Calculated properties

| formula | symmetry | method | result |
|---|---|---|---|
| orthorhombic GaO | Pnnm | r2SCAN meta-GGA | density ρ 4.81 g cm⁻³; cohesive energy of the solid 4.57 eV atom⁻¹ |
| monoclinic MgCd2ZnSb4 | Pc | r2SCAN meta-GGA | density ρ 5.96 g cm⁻³; ΔE vs. competing phases 26 meV/atom; cohesive energy of the solid 2.10 eV atom⁻¹ |
| orthorhombic K6Ni3Sb2P4 | Cmcm | r2SCAN meta-GGA | density ρ 3.21 g cm⁻³; ΔE vs. competing phases 63 meV/atom; cohesive energy of the solid 3.04 eV atom⁻¹ |
| orthorhombic Li3Mo2Ir6Ga | Immm | rev-vdW-DF2 | density ρ 14.67 g cm⁻³; ΔE vs. competing phases 84 meV/atom; density of states at the Fermi level 0.197 per eV per atom |
| Li5ZnN4 | P4/m | r2SCAN meta-GGA | density ρ 3.10 g cm⁻³; cohesive energy of the solid 3.06 eV atom⁻¹; density of states at the Fermi level 0.23 per eV per atom |
| orthorhombic PdU2S4 | Fdd2 | r2SCAN meta-GGA | density ρ 7.82 g cm⁻³; ΔE vs. competing phases -23 meV/atom; cohesive energy of the solid 5.43 eV atom⁻¹ |
| YAgSnSe3 | P3m1 | r2SCAN+rVV10 | density ρ 6.06 g cm⁻³; ΔE vs. competing phases 46 meV/atom; cohesive energy of the solid 4.25 eV atom⁻¹ |
| tetragonal CaTiAu2Sn2 | I-42d | r2SCAN meta-GGA | density ρ 8.69 g cm⁻³; ΔE vs. competing phases 4 meV/atom; cohesive energy of the solid 3.94 eV atom⁻¹ |
| orthorhombic CoNi | Pmma | r2SCAN meta-GGA | density ρ 9.21 g cm⁻³; ΔE vs. competing phases -9 meV/atom; cohesive energy of the solid 4.69 eV atom⁻¹; density of states at the Fermi level 0.54 per eV per atom |
| orthorhombic Zn3Sn2P4Te | F222 | r2SCAN+rVV10 | density ρ 4.87 g cm⁻³; ΔE vs. competing phases 11 meV/atom; cohesive energy of the solid 3.18 eV atom⁻¹ |
| orthorhombic PbSn2O5 | Pbam | r2SCAN meta-GGA | density ρ 7.66 g cm⁻³; ΔE vs. competing phases 63 meV/atom; cohesive energy of the solid 4.60 eV atom⁻¹ |
| triclinic La3Mg2Nb3O14 | P1 | r2SCAN meta-GGA | density ρ 5.54 g cm⁻³; ΔE vs. competing phases 41 meV/atom; cohesive energy of the solid 6.67 eV atom⁻¹ |
| hexagonal RbYTe2 | P6_3/mmc | r2SCAN meta-GGA | density ρ 4.74 g cm⁻³; ΔE vs. competing phases -127 meV/atom; cohesive energy of the solid 4.01 eV atom⁻¹ |
| orthorhombic Ti6PtPb | Pmna | r2SCAN meta-GGA | density ρ 8.34 g cm⁻³; cohesive energy of the solid 5.01 eV atom⁻¹; density of states at the Fermi level 0.703 per eV per atom |
| monoclinic TiMoC2 | C2/m | r2SCAN meta-GGA | density ρ 6.83 g cm⁻³; ΔE vs. competing phases 125 meV/atom; cohesive energy of the solid 6.89 eV atom⁻¹; density of states at the Fermi level 0.33 per eV per atom |
| rhombohedral LiMn2Te3 | R3m | r2SCAN meta-GGA | density ρ 5.21 g cm⁻³; ΔE vs. competing phases 66 meV/atom; cohesive energy of the solid 3.11 eV atom⁻¹; density of states at the Fermi level 0.28 per eV per atom |